## C29H20CoN2O3P in C2
r²SCAN+rVV10 results
mean Bader atomic volume of nitrogen: 20.6 Å^3
mean Bader atomic volume of hydrogen: 6.5 Å^3
mean Bader atomic volume of cobalt: 10.0 Å^3
mean Bader atomic volume of carbon: 11.7 Å^3
mean Bader atomic volume of phosphorus: 6.2 Å^3
mean Bader atomic volume of oxygen: 21.1 Å^3

## rhombohedral Li3NiCr3S8 in #166
r²SCAN shifted to the HSE06 gap results
static refractive index n(0): 3.10
electronic dielectric constant: 9.61
real refractive index (589 nm): 3.13
optical anisotropy Δn in the long-wavelength limit: 0.538
Δn at 589 nm: 0.806
optical absorption edge at 1 μm⁻¹ (direct transitions only): 1.15 eV

## LiHgGaF6 in P-31c
r²SCAN results
absolute value of the nuclear quadrupole coupling constant of gallium: 3.38 MHz
highest NQR transition frequency for Ga: 1.69 MHz
EFG tensor eigenvalue V_zz for F: 9.78 ×10²¹ V/m²
EFG asymmetry (F): 0.58

## cubic CaLaAg2 in #225
r²SCAN results
minimum calcium–silver bond distance d_min: 3.25 angstrom
minimum lanthanum–silver bond distance d_min: 3.25 angstrom